HfTaNbWC4 (space group Cm) | rVV10 | density of states within about 0.4 eV of the Fermi level 0.320 states/eV per atom
TiRh2Ge (space group I4/mmm) | r²SCAN | density of states within about 0.4 eV of the Fermi level 0.454 states/eV per atom | shear modulus (Hill average) 78.22 GPa | Young's modulus (Hill average) 210.0 GPa | Poisson's ratio (Hill average) 0.342 | longitudinal speed of sound in a polycrystal 5.823 km/s | transverse speed of sound in a polycrystal 2.851 km/s
Yb3Co (space group Pnma) | HSE06 | density of states within about 0.4 eV of the Fermi level 0.473 states/eV per atom
TaW3S7Te (space group P1), neutral missing sulfur atom (site 4 of 7), cell size N_atoms = 24 | r²SCAN | density of states within about 0.4 eV of the Fermi level 0.164 states/eV per atom